Computed values

Crystal; Space group; System; Theory; Remark; Effective mass of electrons [m_0]
MgZnS2; Cm, monoclinic; -; TASK; doubtful: the differences between the cells may be largely numerical noise or rounding; 0.30
MgGaAlS3Se; P1, triclinic; -; LAK; -; 0.34
InSbTe3; Pnma, orthorhombic; sheet, thickness of 3 layers; rVV10; -; 0.23
Ca2GeP2; Cmc21, orthorhombic; -; r2SCAN meta-GGA; -; 0.31
Au2HgO4; I41/a, tetragonal; -; DFT (PBEsol); -; 0.35
Cu3VSSe3; R3m, rhombohedral; -; DFT (PBEsol); -; 1.50
BaSrCa2Sb2O; I4mm, tetragonal; -; r2SCAN meta-GGA; -; 0.21
RbLiBr2; P4/nmm, tetragonal; -; r2SCAN meta-GGA; -; 0.38
Cs2Mg2Zn6AsP5; Fmm2, orthorhombic; -; DFT (PBEsol); -; 0.23
ScAl5N6; P31m, trigonal; -; HSE06 hybrid DFT; -; 0.89
FrCsKNbO4; I-4, tetragonal; -; TASK; -; 0.64
Sr3CaGe2O8; Amm2; -; DFT (PBEsol); doubtful: it relaxed to a cell whose proportions differ from the given one's by over 8%; 0.40